DFT results

bare Ag(111) substrate, ordered monolayer of the amine C4H11N (R-NH2 → RNH2*, R = butyl), areal density 5.56 nm⁻², 2-molecule supercell by rev-vdW-DF2 (remark: this kind of calculation missed its lab check; such tilts were far too large; not every molecule is bonded to the surface) → avg. tail tilt vs. surface normal 15 degrees